DFT results

| Crystal | Case | Theory | Remark | Result |
|---|---|---|---|---|
| MoO2 adsorbed on the silicon-terminated (112) face of tetragonal MoSi2 already covered with 12.1 oxygen atoms per square nanometer | 1.24 nm² cell | r2SCAN+rVV10//rev-vdW-DF2 | the same calculation in rev-vdW-DF2 missed its lab check on clean surfaces; the surface itself rearranges; the layer rearranges into a higher form than its reference, and a lower one may exist; the layer has a lower arrangement that the search missed; may include a further rebuilding of the surface | adsorption energy (negative values indicate binding) -5.09 eV; coverage-induced change in adsorption energy from the clean surface (positive if weaker) 1.40 eV |
| F2 adsorbed on Cl-terminated Si(100)-(2×1) with one Cl per dimer atom | coverage 0.85 per nm², intact | r2SCAN+rVV10 in VASP | not checked against measurements; at best metastable, as a reacted form is lower in r2SCAN+rVV10 | E_ads (negative for stable adsorption) -0.14 eV |
| SiO adsorbed on the (110) facet of Al3Ta with Al as the terminating layer | - | r2SCAN+rVV10//rev-vdW-DF2 | the same calculation in rev-vdW-DF2 missed its lab check | adsorption energy (negative values indicate binding) -2.51 eV; formation energy E_f with respect to gaseous H2O, SiH4 and H2 -0.76 eV |
| AsH3 adsorbed on β-Si3N4(0001) with 6.0 NH2 and 6.0 NH per nm² | coverage 0.67 per nm², intact | RPBE-D3//r2SCAN+rVV10 | not checked against measurements | E_ads (negative for stable adsorption) -0.26 eV |
| butanal adsorbed on Mo(110), with half a layer of O in threefold hollows (2×1) | coverage 0.89 per nm², intact | vdW-DF2 | not checked against measurements | E_ads (negative for stable adsorption) -0.78 eV |
| GeEt4 adsorbed on hydroxylated α-Al2O3(0001), with 15.3 bridging OH per nm² | coverage 0.73 per nm², intact | r2SCAN+rVV10 | not checked against measurements | E_ads (negative for stable adsorption) -0.74 eV |
| WO2Cl2 adsorbed on α-cristobalite SiO2(101) with 4.9 × 10¹⁴ single silanols per cm² | coverage 0.61 per nm², intact | HSE06-D3//r2SCAN+rVV10 | the same calculation in r2SCAN+rVV10 missed its lab check | E_ads (negative for stable adsorption) -0.99 eV |
| InMe3 adsorbed on Si0.5Ge0.5(100)-(2×1), with one H on each dimer atom | coverage 0.82 per nm², intact | ωB97M-V//r2SCAN+rVV10 | not checked against measurements; one random arrangement of the alloy; at best metastable, as a reacted form is lower in r2SCAN+rVV10 | E_ads (negative for stable adsorption) -0.58 eV |
| TiCl4 on fluorinated anatase TiO2(101), 5.2 terminal + 5.2 bridging F per nm² | coverage 0.86 per nm², intact | r2SCAN+rVV10 | not checked against measurements | E_ads (negative for stable adsorption) -0.39 eV |
| aniline adsorbed on TiN(111), with a full layer of O in the places of the next N | coverage 1.08 per nm², intact | RPA@PBEsol//r2SCAN+rVV10 | not checked against measurements; an idealized termination; a bond of the surface opens | E_ads (negative for stable adsorption) -0.73 eV |
| ring-closed CH(SiI3)CHCHCHCH adsorbed on the silicon-terminated (110) face of Mo3Si | - | optB88-vdW//rev-vdW-DF2 | the same calculation in rev-vdW-DF2 missed its lab check | adsorption energy (negative values indicate binding) -2.37 eV; energy of formation from HI(g), SiH4(g), CH4(g) and H2(g) 1.34 eV |
| AlH(CH3)F adsorbed on Al-terminated γ-TiAl(110) | - | r2SCAN+rVV10//rev-vdW-DF2 | the same calculation in rev-vdW-DF2 missed its lab check; the slab's lower magnetic state isn't used | adsorption energy (negative values indicate binding) -2.13 eV; formation energy relative to Al(s), CH4(g), HF(g) and H2(g) -2.30 eV |
| AlEt3 adsorbed on hydroxylated wurtzite ZnO(10-10), with 3.0 terminal OH, 3.0 bridging OH and 3.0 H2O per nm² | coverage 0.75 per nm², intact | r2SCAN+rVV10 | not checked against measurements; counts from the monomer, though the vapour can be largely dimers; a bond of the surface opens | E_ads (negative for stable adsorption) -1.84 eV |
| hexafluoroacetylacetone (enol) adsorbed on hydroxylated monoclinic HfO2(-111), with 2.3 terminal OH and 2.3 bridging OH per nm² | coverage 0.76 per nm², intact | rev-vdW-DF2//r2SCAN+rVV10 | not checked against measurements; at best metastable, as a reacted form is lower in r2SCAN+rVV10; a bond of the surface opens | E_ads (negative for stable adsorption) -1.26 eV |
| CpH adsorbed on bare Ir(111) | coverage 0.98 per nm², intact | vdW-DF2 | the same calculation in r2SCAN+rVV10 missed its lab check | E_ads (negative for stable adsorption) -0.96 eV |
| TiCl4 on GaN(0001) with the top Ga atoms 75% NH2- and 25% NH3-covered | coverage 0.95 per nm², intact | RPBE-D3//r2SCAN+rVV10 | not checked against measurements; the slab has an unscreened polarization field | E_ads (negative for stable adsorption) -0.44 eV |
| NO adsorbed on Si-terminated NbSi2(10-12) | - | rev-vdW-DF2 | this method missed its lab check; the surface itself rearranges; some starts fell apart, so it may be short-lived | adsorption energy (negative values indicate binding) -2.87 eV; formation energy E_f with respect to gaseous NH3, H2O and H2 1.34 eV |
| Ru(tmm)(CO)3 adsorbed on Ru(0001) | tmm: trimethylenemethane | r2SCAN+rVV10//rev-vdW-DF2 | the same calculation in rev-vdW-DF2 missed its lab check; some starts fell apart, so it may be short-lived | adsorption energy (negative values indicate binding) -4.00 eV; formation energy relative to Ru(s), CH4(g), H2O(g) and H2(g) 7.54 eV |
| BF3/(2×1)-O/W(110) with half a monolayer of threefold-site O | coverage 0.88 per nm², intact | vdW-DF2 | not checked against measurements | E_ads (negative for stable adsorption) -0.34 eV |
| NH3(ads) on Ni(111) | - | RPBE//rev-vdW-DF2 | the same calculation in rev-vdW-DF2 missed its lab check | adsorption energy (negative values indicate binding) -0.47 eV |
| NEt3 adsorbed on 4H-SiC(0001), with one OH on each top Si atom | coverage 1.02 per nm², intact | RPBE-D3//r2SCAN+rVV10 | not checked against measurements; an idealized termination | E_ads (negative for stable adsorption) -0.53 eV |
| Al/Sc-terminated Al3Sc(111) with adsorbed Al(C2H5)2Br | - | r2SCAN+rVV10//rev-vdW-DF2 | the same calculation in rev-vdW-DF2 missed its lab check; some starts fell apart, so it may be short-lived | adsorption energy (negative values indicate binding) -1.78 eV; formation energy relative to Al(s), HBr(g), CH4(g) and H2(g) 0.23 eV |
| Al/Ir-terminated IrAl(110) with adsorbed Ir(CH2CHCH2)(CO)3 | - | rev-vdW-DF2 | this method missed its lab check; some starts fell apart, so it may be short-lived | adsorption energy (negative values indicate binding) -3.61 eV; formation energy relative to Ir(s), CH4(g), H2O(g) and H2(g) 6.10 eV |
| NF2(ads) on clean Cu(111) | coverage 1.14 per nm², intact | r2SCAN+rVV10 | this method missed its lab check | E_ads (negative for stable adsorption) -1.14 eV |